Calculated properties

Calculations on TlV2Cl8 (#2) with r²SCAN yield a bulk modulus B_0 of 14 GPa.
With r²SCAN, we obtain for La2B8O15 (#13) a bulk modulus B_0 of 189 GPa.
With r²SCAN, we obtain for YTiB4 (#191) a bulk modulus B_0 of 206 GPa.
Calculations on Sr2CuFeO3S (#129) with r²SCAN yield a bulk modulus B_0 of 101 GPa.
With r²SCAN, we obtain for Heusler ScCu2Ga (#225) a bulk modulus B_0 of 119 GPa.
With r²SCAN+D4, we obtain for Sb4Te2S (#166) a bulk modulus B_0 of 28 GPa.
With r²SCAN, we obtain for Sr4Pd5ZnP6 (#12) a bulk modulus B_0 of 89 GPa.
Calculations on BaGa2As2 (#14) with r²SCAN+rVV10 yield a bulk modulus B_0 of 45 GPa.
Calculations on La4MgMo2O12 (#2) with r²SCAN+U yield a bulk modulus B_0 of 145 GPa.
Calculations on Ba2MnTiO6 (Fm-3m) with r²SCAN+U yield a bulk modulus B_0 of 176 GPa.
With r²SCAN+rVV10, we obtain for lithiowodginite (LiTa3O8) a bulk modulus B_0 of 126 GPa.
With r²SCAN+rVV10, we obtain for TlBi25O39 (#1) a bulk modulus B_0 of 59 GPa.
With r²SCAN+D4, we obtain for Sb2AsSe2 (C2/m) a bulk modulus B_0 of 30 GPa.
With r²SCAN, we obtain for Cs2CeO3 (Cmc21) a bulk modulus B_0 of 37 GPa.
Calculations on NbICl3 (#71) with r²SCAN+rVV10 yield a bulk modulus B_0 of 17 GPa.
With r²SCAN+D4, we obtain for Al2(C8H22N2)(PO4)2F2 (P-1) a bulk modulus B_0 of 16 GPa.